DFT results

r²SCAN gives CuPtCo2O4 (space group P2/m) a volume per atom of 10.0 Å^3/atom.
PET-MAD-S 1.6 (machine-learned potential) predicts that KVN2 (space group Fd-3m, #227) has a lowest optical-branch frequency at the BZ center (negative for an imaginary mode) of -171.3 cm-1.
r²SCAN predicts that CoNiAl12 (space group P-1, #2) has an electronic density of states near the Fermi level (within about 0.4 eV) of 0.386 states/eV per atom.
vdW-DF-cx gives Os4O5 (space group Cmcm) an electronic density of states near the Fermi level (within about 0.4 eV) of 0.609 states/eV per atom.
GW (G0W0@PBE) predicts that ordered Hf0.75Zr0.25O2 (space group P-4m2, #115) has a calculated E_g of 6.06 eV.
r²SCAN predicts that Ba2BiBr (space group R-3m, #166) has a harmonic average of the effective mass of holes over crystal directions of 0.573 m_e, a G_Hill of 12.39 GPa, a modulus of elasticity (Hill average) of 31.10 GPa, an elastic stiffness coefficient c11 of 42.96 GPa and an elastic stiffness coefficient c12 of 14.68 GPa.
HSE06 gives TiMnIrGe (space group F-43m, #216) a calculated smallest valence-to-conduction band gap at the same k-point of 2.014 eV, a G_Hill of 137.9 GPa, a modulus of elasticity (Hill average) of 348.0 GPa, an elastic stiffness coefficient c11 of 413.4 GPa, an elastic stiffness coefficient c12 of 158.9 GPa and an elastic stiffness coefficient c44 of 145.5 GPa.
GFN1-xTB (tight binding) predicts that MgPb3Se2Te2 (space group R3m, #160) ((10-10) plane strained biaxially by -1%) has a strain energy E_s of 1.453 meV per atom and an avg. in-plane stress (+ = tension) of -0.903 GPa.